{"formula": "amorphous InGaO_x (In/Ga = 3/1)", "case": "O atom (bonded to 2 In and 1 Ga; 3.43 Å from the defect) at an O vacancy (charge 0; the missing O was bonded to 3 In; nearest metals In at 1.6 Å, In at 1.8 Å, In at 2.3 Å, Ga at 3.6 Å and In at 3.8 Å)", "xc": "HSE06 on r2SCAN geometries", "remark": "such values missed their lab check; a learned potential made the glass; the sign means little, as η is near 1", "nuclear quadrupole coupling constant C_Q of ¹⁷O [MHz]": -4.10}